| Formula | Case | Method | Remark | Result |
|---|---|---|---|---|
| bare Ni(111) surface | ordered monolayer of the phosphonic acid C12H27O3P (R-PO(OH)2 → RPO3H* + ½ H2, R = dodecyl), 3.85 × 10¹⁴ molecules/cm², 1 per cell | optB88-vdW on rev-vdW-DF2 geometries | not checked against measurements | energy change per molecule on reaction of the gas with the uncoated surface (negative if energy is released) -2.85 eV |
| adsorbate-free wurtzite-structure ZnO(101̄0) | ordered monolayer of the amine C4H11N (R-NH2 → RNH2*, R = butyl), 3.98 × 10¹⁴ molecules/cm², 2 per cell | r²SCAN+rVV10 on rev-vdW-DF2 geometries | not checked against measurements | energy change per molecule on reaction of the gas with the uncoated surface (negative if energy is released) -1.74 eV |
| adsorbate-free rutile-type TiO₂(110) | ordered monolayer of the amine C10H6F17N (R-NH2 → RNH2*, R = 1H,1H,2H,2H-perfluorodecyl), 2.09 × 10¹⁴ molecules/cm², 2 per cell | rev-vdW-DF2 | not checked against measurements; sensitive to the slab's thickness | energy change per molecule on reaction of the gas with the uncoated surface (negative if energy is released) -2.03 eV; area-normalised energy of reaction between the uncoated substrate and the vapour (negative when exothermic) -4.2 eV/nm² |
| pristine (101̄0) face of GaN | ordered monolayer of the thiol C6HF5S (R-SH → RS* + H*, R = pentafluorophenyl, H* on a surface anion), 4.06 × 10¹⁴ molecules/cm², 2 per cell | optB88-vdW on rev-vdW-DF2 geometries | not checked against measurements | energy change per molecule on reaction of the gas with the uncoated surface (negative if energy is released) -3.14 eV |